DFT results

1. PuOs4P12 (space group Im-3): r2SCAN meta-GGA centroid of the occupied P 3p PDOS (E_F = 0) -4.04 eV
2. Ga3Pd12Mg (space group No. 123): r2SCAN meta-GGA free-carrier plasma energy without interband screening 4.32 eV, minimum Drude plasma frequency over polarization directions 3.84 eV, quasi-static Q_LSPR (−ε_1/ε_2) at 633 nm 0.09, total solar absorptance of an opaque surface 36 %, daylight transmittance of a 10 nm film 16 %, hyperbolic bandwidth 0.00 eV
3. GaZn3Au7 (space group No. 12): r2SCAN meta-GGA ε_1 at 633 nm -21, imaginary part of the dielectric function at 633 nm 16
4. CuNi2Sc4 (space group No. 166): r2SCAN meta-GGA free-carrier plasma energy without interband screening 3.62 eV, first (lowest) plasmon energy 12.92 eV, quasi-static Q_LSPR (−ε_1/ε_2) at 633 nm 0.08, total solar absorptance of an opaque surface 44 %, daylight transmittance of a 10 nm film 40 %, hyperbolic bandwidth 0.00 eV